Simulation summary

With r²SCAN, we obtain for SrCuGaAl (space group R3m) a shear modulus of 34.9 GPa, a Young's modulus of 86.7 GPa, a Poisson ratio of 0.24, a density of 4.63 g/cm³, a hydrostatic bulk modulus of 54.3 GPa and a universal anisotropy index of 0.49.

With r2SCAN+U, we obtain for Zn<sub>2</sub>Co<sub>3</sub>O<sub>8</sub> (space group P6<sub>3</sub>mc) a shear modulus of 69.3 GPa, a Young's modulus of 184 GPa, a Poisson ratio of 0.33, a density of 5.69 g/cm³, a hydrostatic bulk modulus of 174 GPa and a universal anisotropy index of 0.81.

With r²SCAN, we obtain for Ca<sub>3</sub>Ag<sub>5</sub> (space group P-62m) a shear modulus of 19.7 GPa, a Young's modulus of 52.3 GPa, a Poisson ratio of 0.32, a density of 5.73 g/cm³, a hydrostatic bulk modulus of 48.5 GPa and a universal anisotropy index of 0.35.

Calculations on Cu<sub>4</sub>AuGa (space group Pmmn) with r²SCAN yield a shear modulus of 39.9 GPa, a Young's modulus of 110 GPa, a Poisson ratio of 0.38, a density of 11.1 g/cm³, a hydrostatic bulk modulus of 152 GPa and a universal anisotropy index of 2.1.

Calculations on NbPt5 (space group Cmmm) with r²SCAN yield a shear modulus of 88.5 GPa, a Young's modulus of 239 GPa, a Poisson ratio of 0.35, a density of 19 g/cm³, a hydrostatic bulk modulus of 262 GPa and a universal anisotropy index of 0.31.

Calculations on KMo<sub>3</sub>O<sub>6</sub>(PO<sub>4</sub>)<sub>2</sub> (space group P2<sub>1</sub>/m) with r2SCAN+U yield a shear modulus of 24.5 GPa, a Young's modulus of 62.0 GPa, a Poisson ratio of 0.27, a density of 3.68 g/cm³, a hydrostatic bulk modulus of 31.0 GPa and a universal anisotropy index of 5.4.

Calculations on SrMg<sub>2</sub>Zn<sub>2</sub>Ga<sub>2</sub> (space group R-3m) with r²SCAN yield a shear modulus of 42.2 GPa, a Young's modulus of 99.4 GPa, a Poisson ratio of 0.18, a density of 4.55 g/cm³, a hydrostatic bulk modulus of 50.1 GPa and a universal anisotropy index of 0.35.

Calculations on PrCoSi (space group P4/nmm) with r²SCAN yield a shear modulus of 39.2 GPa, a Young's modulus of 96.8 GPa, a Poisson ratio of 0.24, a density of 6.47 g/cm³, a hydrostatic bulk modulus of 53.2 GPa and a universal anisotropy index of 2.8.

Calculations on La2NiAu3Al4 (space group P-4m2) with r²SCAN yield a shear modulus of 32.4 GPa, a Young's modulus of 88.1 GPa, a Poisson ratio of 0.36, a density of 8.56 g/cm³, a hydrostatic bulk modulus of 104 GPa and a universal anisotropy index of 0.38.

With r²SCAN, we obtain for Zr4Al3 (space group P6/mmm) a shear modulus of 86.5 GPa, a Young's modulus of 207 GPa, a Poisson ratio of 0.19, a density of 5.36 g/cm³, a hydrostatic bulk modulus of 112 GPa and a universal anisotropy index of 0.05. When Zr4Al3 (P6/mmm) is measured, the density is 5.3 g/cm³.

With r2SCAN+rVV10, we obtain for C<sub>14</sub>H<sub>13</sub>NO<sub>4</sub> (space group Pc) a shear modulus of 4.5 GPa, a Young's modulus of 12.2 GPa, a Poisson ratio of 0.35, a density of 1.48 g/cm³, a hydrostatic bulk modulus of 12.6 GPa and a universal anisotropy index of 2.4.

With r2SCAN+U, we obtain for In<sub>3</sub>MoO<sub>7</sub> (space group P2<sub>1</sub>) a shear modulus of 71.2 GPa, a Young's modulus of 186 GPa, a Poisson ratio of 0.31, a density of 6.87 g/cm³, a hydrostatic bulk modulus of 157 GPa and a universal anisotropy index of 0.34.